First-principles data

compound & space group & system & functional & remark & ²⁷Al Fermi contact coupling A$_{iso}$ [MHz] & b(²⁷Al) = (A$_∥$ − A$_{iso}$)/2 [MHz] \\
\hline
wurtzite AlN & - & Ge$_{\mathrm{Al}}$–Ti$_{\mathrm{Al}}$ center, charge -1, spin 1/2, about Cs symmetry, nucleus: Al with 4 N at 1.86 to 1.90 Å, 3.32 Å from the atom with the most spin, mean of 2 alike & PBEsol on HSE06 geometries & the isotropic part lacks core polarization & 20.7 & 1.33 \\
theta-Al$_2$O$_3$ & C2/m, #12 & Mg$_{\mathrm{Al}}$–Si$_{\mathrm{Al}}$ center, charge -1, spin 1/2, on the Al site with 4 O at a mean 1.77 Å and the Al site with 6 O at a mean 1.93 Å, about C1 symmetry, nucleus: Al with 4 O at 1.77 to 1.82 Å, 2.56 Å from the atom with the most spin & r2SCAN on HSE06 geometries & this charge is never the stable one; the isotropic part lacks core polarization & 133 & 14.2 \\